compound  space group  case  method  remark  result
Y2HfGa2  -  film, in (100) orientation,, ≈14-Å-thick layer with the outermost Ga substituted by Pb, indices in the ordered crystal's lattice basis  optB88-vdW  -  work function 3.6 eV
In3Al2P4As  C2  -  PET-OMAD-S (machine-learned potential)  without LO-TO splitting  top optical phonon 418 cm⁻¹
BaAu2AlSn  P4/nmm  Sn_Au[0] (4-fold site), 30 atoms per supercell  hybrid DFT (HSE06)  -  density of states within about 0.4 eV of the Fermi level 0.365 states/eV per atom
Ba2PtInO6  Fm-3m  B_i[0], 30-site supercell, all Δμ = 0 relative to the elemental phases  MACE-MPA-0 (machine-learned potential)  -  defect formation energy -0.7 eV
MgLa4Zn  P4/mmm  Ca_Mg, 1-in-4 replacement  DFT (r2SCAN)  -  lattice constant a 3.905 Å; lattice constant c 12.67 Å; mean distance from the doped site to its 8 nearest neighbours 3.558 Å; change in volume per atom 1.878 %
YPtAg2  I4/mmm  (100) surface, 8.0 Å film  r2SCAN+SOC  -  work function 3.8 eV
Cd5S2SeTe2  Cm  (0 1 0) surface, 4.3 Å thin film  DFT (PBEsol)  -  calculated band gap 2.0 eV
Mg2Zn3S4Se  Cm  (010) surface, 5.9 Å film  hybrid DFT (HSE06)  -  ionization potential 6.7 eV
MnFe3PtNi3  P4mm  (110) surface, 9.2 Å film  WC  -  work function 4.4 eV
Zr6AlGaSe2  Amm2  -  hybrid DFT (HSE06)  -  volume 21 Å³ per atom
ruthenium(III) bromide  P6_3/mcm  Br_i[0], 24 atoms per supercell  rev-vdW-DF2  -  density of states within about 0.4 eV of the Fermi level 0.601 states/eV per atom
AgCu2Al  Pmmn  -  vdW-DF-C09  -  density of states within about 0.2 eV of the Fermi level 0.326 states/eV per atom